Calculated properties

HSE06 run on interstitial-type H defect near the boundary of non-crystalline Al2O3 on non-crystalline SiO2, 1.5 Å from interface 2 in a-SiO2, bonded to 1 O for q = +1 and to 1 Al for q = -1 (remark: one site in one model; its depth differs with its charge; this method missed its lab check) finished: Et − Ev (+1/-1), a-Al2O3 = 3.77 eV, energy from the +1/-1 transition level up to the amorphous Al2O3 CBM = 1.66 eV, Et − Ev (+1/-1), a-SiO2 = 4.26 eV, energy from the +1/-1 transition level up to the amorphous SiO2 CBM = 3.21 eV